Simulation summary

tetragonal BaSrCo<sub>4</sub>P<sub>8</sub> (P4/mmm, tetragonal), at 12 GPa; r2SCAN meta-GGA; average DOS within approximately ±0.4 eV of the Fermi level: 0.509 states/eV per atom
orthorhombic IrIn<sub>2</sub>BiO<sub>8</sub> (Cmmm, orthorhombic); DFT (PBEsol); average DOS within approximately ±0.4 eV of the Fermi level: 0.284 states/eV per atom; near-E<sub>F</sub> spin polarization: 11.39 %; highest spin moment of any atom: 0.795 μ_B
orthorhombic In<sub>3</sub>Ga<sub>3</sub>NSb<sub>5</sub> (Pmm2, orthorhombic); DFT (PBEsol); average DOS within approximately ±0.4 eV of the Fermi level: 0.447 states/eV per atom
monoclinic Rh<sub>10</sub>SnGe<sub>5</sub> (Pm, monoclinic), -3% biaxial strain in the (001) plane; HSE06 hybrid DFT; average DOS within approximately ±0.4 eV of the Fermi level: 0.387 states/eV per atom
W3MoN4 (Fmm2); r2SCAN meta-GGA; average DOS within approximately ±0.4 eV of the Fermi level: 0.505 states/eV per atom; total energy with respect to the Imm2-ordered phase: 0.993 meV atom⁻¹
cubic NaHg (Pm-3m, cubic), at 4 GPa; DFT (PBEsol); average DOS within approximately ±0.4 eV of the Fermi level: 0.365 states/eV per atom; H − H(Pmma): 22.20 meV atom⁻¹
Hf3ZrSb2As2 (P-3m1), +3% biaxial strain in the (10-10) plane, other dimensions held; DFT (PBEsol) (remark: doubtful: the average over energy may be far from the value at the Fermi level itself, and can even change the other way); average DOS within approximately ±0.4 eV of the Fermi level: 0.297 states/eV per atom
InSnCu2 (P-3m1), P-3m1 order with 75% unlike pairs; BEEF-vdW; average DOS within approximately ±0.4 eV of the Fermi level: 0.348 states/eV per atom